GGA-PBEsol gives Fe2Ir4GaAl (space group P4/mmm) a net moment of 1.07 μB per atom.
G0W0+BSE gives K2MgCl2I2 (space group I4/mmm) (under 2 GPa pressure) a median energy of the optical transitions of 8.655 eV.